ZrVAl2 (I4/mmm), in the TiVAl2 lattice by r2SCAN -> calculated band gap 0.00 eV
TaAl (P2_1/m) by rev-vdW-DF2 -> energy of formation -0.22 eV per atom [experiment: TaAl (phase not stated): formation enthalpy = -19.2 kcal/mol (298 K)]